## clean Cu(111) single-crystal surface, ordered monolayer of the thiol C12H10S (R-SH → RS* + ½ H2, R = biphenyl-4-yl)
BEEF-vdW on rev-vdW-DF2 geometries results
remark: this kind of calculation missed its lab check; without the metal adatoms that real thiolates bind
surface density that minimises the energy per adsorbed molecule (3.64, 4.55 and 5.21 compared): 3.64 molecules/nm²

## bare m-HfO2(-111) surface, ordered monolayer of the carboxylic acid C9H18O2 (R-COOH → RCOO* + H*, R = octyl, H* on a surface anion)
BEEF-vdW on rev-vdW-DF2 geometries results
remark: this kind of calculation missed its lab check
grafting density that minimizes the energy per molecule (candidates 2.29 and 4.58): 2.29 molecules/nm²